{"formula": "alpha-TeO2", "sg": "P41212", "case": "(100) surface, 12.1 Å film", "xc": "GGA-PBEsol", "ionisation energy [eV]": 5.71}